DFT results

According to r2SCAN meta-GGA, an O atom (bonded to 1 Ga and 2 Zn; 2.89 Å from the defect) at interstitial H (charge +1; as a hydroxyl; nearest metals Ga at 2.5 Å, Zn at 2.7 Å, Zn at 2.7 Å, In at 2.8 Å and Zn at 2.8 Å) in a-InGaZnO4 cooled at a rate of 3 × 10¹² K/s (remark: not checked against measurements; a learned potential made the glass; without the cell's charged background, about 0.2 eV higher per unit of positive charge; with the core hole its sign may differ) has an initial-state O 1s core-level binding energy shift relative to the O average in the defect-free film of 0.18 eV and an initial-state chemical shift of the O 1s XPS binding energy from the same atom's defect-free value of 0.04 eV.